Calculated properties

| crystal | space group | system | method | remark | result |
|---|---|---|---|---|---|
| Sc2Ta3Ge4 | P21/c | - | r²SCAN+rVV10 | - | volume per atom 17.3 Å^3/atom |
| FeCo3Ni3 | R3 | - | r2SCAN | - | enthalpy of formation -0.03 eV atom⁻¹ |
| CaAl2Si2-type BaCd2As2 | - | neutral V_Cd defect, in the cadmium-rich limit | r2SCAN | - | defect formation enthalpy ΔHf 2.05 eV |
| Tl2Cu2GeSe4 | Fmm2 | - | r²SCAN+rVV10 | - | volume per atom 23.3 Å^3/atom |
| orthorhombic La2GaP | Cmcm, #63 | neutral V_Ga defect, in the gallium-rich limit | r2SCAN | - | defect formation enthalpy ΔHf 1.92 eV |
| Mn2Ga2Si | P-3m1 | (11-20) surface | r2SCAN | - | E_vac − EF 4.56 eV |
| orthorhombic magnesium tetraboride | Pnma, #62 | - | r²SCAN+rVV10 | - | K0 165 GPa |
| hcp Gd | P63/mmc | - | r2SCAN | - | enthalpy of formation 0.00 eV atom⁻¹ |
| CaCN2 | R-3m | (01-12) surface | r²SCAN+rVV10 | - | γ_surf 0.59 J m-2 |
| orthorhombic lead metaniobate | Pnma, #62 | - | HSE06 | - | calculated E_gap 3.56 eV |
| monoclinic Cs3In2I7 | C2/m, #12 | - | HSE06 | - | calculated E_gap 2.36 eV |
| trigonal ZrAl4C4(0001) surface | P-3m1, #164 | - | r2SCAN | - | γ_surf 1.20 J m-2 |
| KLaW2O8 | C2/m | - | r²SCAN+rVV10 | - | total magnetic moment per atom 0.00 μB per atom |
| tetragonal Ba9In4H(100) surface | I4/m, #87 | - | RPBE | relaxed again to a volume 10% larger than its try's | RPBE adsorption energy of N -0.68 eV |
| orthorhombic cesium pentafluorotellurate(IV) | Pnma, #62 | (101) surface | r²SCAN+rVV10 | - | γ_surf 0.20 J m-2 |
| CrO2 | Pnma | (102) surface | r²SCAN+U+rVV10 | - | γ_surf 1.02 J m-2 |
| ScWB4 | Pbam | - | r2SCAN | - | volume per atom 9.9 Å^3/atom |
| Ba4ZnO | Cmcm | - | r2SCAN | - | largest atom-resolved magnetic moment 0.23 Bohr magnetons; μ0M 0.00 T; Fermi-level spin polarization magnitude 0.00 %; magnetic energy difference ΔE = E_other − EFM (lowest-energy other order) -11 meV per magnetic atom |
| tetragonal TaPt12Sn3 | P4/mmm, #123 | - | r2SCAN | - | total magnetic moment per atom 0.00 μB per atom |
| tetragonal TaNb2Be2 | P4/mbm, #127 | - | r2SCAN | - | frequency shift per unit pressure of the highest Gamma-point phonon 4.75 cm⁻¹ per GPa; Grüneisen constant of the highest-wavenumber vibration at the Brillouin zone centre 1.30; dω/dP of the highest Raman-active mode 4.75 cm⁻¹ per GPa; smallest zone-centre mode Grüneisen parameter γi (ω > 50 cm⁻¹) 0.58; bulk modulus under hydrostatic pressure 177 GPa; maximum phonon frequency ω_max at the Gamma point (no NAC) 648 cm-1 |
| orthorhombic HfRhSi | Pnma, #62 | dilute Ni solute | r2SCAN | - | E_sol(Ni) -0.87 eV; enthalpy of solution of Ni at saturation 0.15 eV; change in crystal volume on incorporating a single nickel impurity -3.3 Å³ |
| cubic Co7NiSi16 | Fm-3m, #225 | H_i defect | r2SCAN | - | H binding energy (one added atom) -0.96 eV; volume occupied by a single inserted H atom 2.6 Å³; ΔM_tot of the cell on adding one H atom 0.00 Bohr magnetons |
| orthorhombic Gd3AlO6 | Cmc2_1, #36 | - | PBEsol, at the ground state's structure | - | estimated energy separation from the Ce³⁺ 5d state to the conduction band minimum 0.47 eV |
| Ti3Cr2Ge3 | P63/mcm | - | PBEsol | - | enthalpy of formation -0.54 eV atom⁻¹ |
| orthorhombic dicobalt germanide(001) surface | Pnma, #62 | - | r2SCAN | - | E_vac − EF 4.64 eV |
| rhombohedral Pd12Cu6Sb(11-20) surface | R-3, #148 | - | r2SCAN | - | γ_surf 1.55 J m-2 |
| PbAl2Te4 | P4/nbm | - | HSEsol | - | enthalpy of formation -0.53 eV atom⁻¹ |
| L21 Ni2MnSn(110) surface | - | slab: large | RPBE | - | RPBE adsorption energy of H -0.451 eV; energy of adsorption of CO (GGA-RPBE) -1.24 eV; RPBE adsorption energy of H relative to that of CO 0.79 eV |
| cubic Zr6Co23 | Fm-3m, #225 | - | r²SCAN+rVV10 | - | enthalpy of formation -0.20 eV atom⁻¹ |
| orthorhombic Rb2CuTaS4 | Fddd, #70 | - | HSE06 | - | calculated E_gap 3.41 eV |
| mu-Nb7Fe6 | - | - | r2SCAN | - | total magnetic moment per atom 0.00 μB per atom |
| triclinic ZrTi2O6 | P1, #1 | - | r2SCAN | - | hole polaron level above the VBM 1.46 eV; hole self-trapping energy 0.48 eV |